Pb on Ga's site in beta-Ga2O3 (C2/m) (charge 0, spin 1/2, on the Ga site with 6 O at a mean 2.00 Å, about Cs symmetry, nucleus: Ga with 4 O at 1.81 to 1.85 Å, 3.44 Å from the atom with the most spin, mean of 2 alike) was studied in PBEsol on HSE06 geometries (remark: this charge is never the stable one), where its ⁶⁹Ga quadrupole coupling constant equals 22.2 MHz and its atomic spin population (Voronoi partitioning) equals 0.006 electrons. Substitutional silicon on the gallium site paired with substitutional cadmium on the gallium site in hexagonal gallium(III) nitride (charge +1, spin 1/2, about C1 symmetry, nucleus: Ga with 4 N at 1.93 to 1.97 Å, 5.16 Å from the atom with the most spin) was studied in PBEsol on HSE06 geometries, where its ⁶⁹Ga quadrupole coupling constant equals 3.65 MHz and its atomic spin population (Voronoi partitioning) equals 0.003 electrons.